With r2SCAN+rVV10, we obtain for the removal of one surface atom as GeCl4(g) on Ge(111):Cl (one Cl atop each top-layer Ge atom) at an added Cl coverage of 4.8 per nm² (surface unit cell of 1.25 nm²) (remark: not checked against measurements; a rebuilt layer, which a real surface needn't reach; an upper bound) a lowest removal energy found among the sites, with any ligands supplied by the surface of 2.67 eV. With HSE06//r2SCAN+rVV10, we obtain for the removal of one surface atom as SiF2(g) on Si(100) 2×1 with both atoms of every dimer bearing one Br, and F in place of 1.7 Br per nm² (surface unit cell of 1.18 nm²) (remark: not checked against measurements; an upper bound) a lowest removal energy found among the sites, with any ligands supplied by the surface of 4.63 eV. With r2SCAN+rVV10, we obtain for the removal of one surface atom as CCl(g) on diamond(111), with one H on each top C atom, after replacing 9.1 H per nm² by Cl (surface unit cell of 0.88 nm²) (remark: not checked against measurements; an upper bound) a lowest removal energy found among the sites, with any ligands supplied by the surface of 8.48 eV.